Calculated properties

compound & space group & system & experimental value & method & remark & result \\
\hline
ordered Mg$_{0.5}$Cd$_{0.25}$Zn$_{0.25}$O & P3m1 & $\mathrm{Zn_{Cd}}^{×}$ defect (site 2 of 2), calculated in a cell of 48 atoms & - & HSE06@PBE & - & calculated widest gap near the Fermi level 2.136 eV; calculated gap between filled and empty levels 2.136 eV \\
ordered Si$_{0.5}$Ge$_{0.5}$ & Pmma & - & - & PET-OMAD-S (machine-learned potential) & - & volume 21.2 Å³/atom \\
ordered RbMgBr$_{1.5}$I$_{1.5}$ & P$\bar{6}$m2 & - & - & PBEsol & - & energy of formation -1.57 eV/atom \\
wurtzite InP & P63mc & (10-10) surface, 10.7 Å film & InP (F-43m): ionisation energy = 5.7 eV (photoemission threshold) & HSE06@PBE & - & ionization energy 5.49 eV \\
MnAu$_{2}$ & I4/mmm & (001) face, d$_{slab}$ = 8.6 Å & - & PBEsol & - & work function 4.94 eV \\
MoSeTe & P63mc & - & - & LDA & - & hole mass (harmonic mean over directions) 1.177 m_e \\
In2PN & P-4m2 & - & - & PBE & - & volume 20.8 Å³/atom \\
VTaC$_{2}$ & P4/mmm & - & - & SevenNet-0 (machine-learned potential) & - & lowest optical phonon at the zone centre (negative if imaginary) 125.8 cm⁻¹ \\
K$_{3}$NaTeSeO$_{6}$ & P3 & - & - & r²SCAN+D3(BJ) & - & energy of formation -1.68 eV/atom \\
AuCu$_{3}$Sn$_{4}$ & C2 & $\mathrm{Sn_{Au}}^{×}$ defect, pure-element reservoirs, 32-atom supercell & - & r2SCAN & doubtful: it includes the strain energy of another functional's geometry & defect formation energy 1.81 eV \\
CdHg2Zn2Te5 & Cm & - & - & PBE & - & hole mass (harmonic mean over directions) 0.115 m_e \\
Ti$_{3}$F$_{6}$Br$_{4}$Cl$_{2}$ & C2/m & - & - & optB88-vdW & - & mean electron mass 1.47 m_e \\